r2SCAN+rVV10 gives the etch step (*O)3Si(NH2) + HF(g) + H2O(g) → (*O)2SiF(NH2) + *OH + H2O(g) (HF breaking the Si-O back bond, with H2O as the proton's relay) on α-cristobalite SiO2(101) with 4.9 NH2 per nm² (1.63 nm² cell) (remark: the surface is metastable, as it has a lower form) a dipole moment change Δμz per cell (z pointing out of the surface, after minus before the step, any volatile product removed) of -0.43 e Å.
r2SCAN+rVV10 gives the etch step (*Si)(*SiH)2Si(NH2) + H2O(g) → (*Si)(*SiH)Si(NH2)(OH) + *SiH2 (H2O breaking the Si-Si chain bond) on slab of Si(110) whose top-layer atoms are each capped with one H (1.25 nm² cell) a change in outward dipole moment per cell from the initial surface to the transition state of 0.06 e Å, a Hirshfeld charge of the reacting O in the TS of -0.24 e, a Hirshfeld charge of the reacting H in the TS of 0.01 e and a Δμ⊥ per cell (initial surface → adsorbed products, outward positive) of 0.17 e Å.
r2SCAN+rVV10 predicts that the etch step (*Ge)2(*SiH)Ge• + HF(g) → (*Ge)2(*SiH)GeF + H(g) (the dangling bond taking F from HF) on dimerized Si0.5Ge0.5(100)-(2×1) with all dimer atoms singly capped by hydrogen (1.22 nm² cell) (remark: one random arrangement of the alloy) has a dipole moment change Δμz per cell (z pointing out of the surface, after minus before the step, any volatile product removed) of -0.21 e Å.